compound  symmetry  case  method  theoretical band gap [eV]
TaGe2Sb  R3m  +2% biaxial strain in the (0001) plane  GGA-PBE  0.0
Sn₄SeTe₇  P3m1, No. 156  -  LDA  0.0
Ti₃HfSi₄  Pm, No. 6  uniaxial [010] strain of +1%  GGA-PBE  0.0
FeRuTi₂O₆  R3, No. 146  -  GGA-PBEsol  0.6